Computed values

With PBE0-D3(BJ), we obtain for the gas-phase reaction Mg(NEtMe)2 → Mg(NEtMe) + NEtMe a R(Mg-N_LG) in the reactant, LG = leaving group of 1.905 Å, a total Wiberg-Mayer bond order to the leaving ligand of 0.38, a relaxed force constant of the bond that breaks of 253 N/m, a Q_Bader(L), L = leaving ligand, reactant geometry of -0.84 e and a ΔE_elec for dissociation into unrelaxed fragments of 285 kJ mol⁻¹.

With PBE0-D3(BJ), we obtain for the gas-phase reaction Mg(NHtBu)2 → Mg(NHtBu) + NHtBu a R(Mg-N_LG) in the reactant, LG = leaving group of 1.898 Å, a total Wiberg-Mayer bond order to the leaving ligand of 0.42, a relaxed force constant of the bond that breaks of 262 N/m, a Q_Bader(L), L = leaving ligand, reactant geometry of -0.84 e and a ΔE_elec for dissociation into unrelaxed fragments of 319 kJ mol⁻¹.

With PBE0-D3(BJ), we obtain for the gas-phase reaction MgCp(NH2) → MgCp + NH2 a R(Mg-N_LG) in the reactant, LG = leaving group of 1.889 Å, a total Wiberg-Mayer bond order to the leaving ligand of 0.47, a relaxed force constant of the bond that breaks of 269 N/m, a Q_Bader(L), L = leaving ligand, reactant geometry of -0.85 e and a ΔE_elec for dissociation into unrelaxed fragments of 343 kJ mol⁻¹.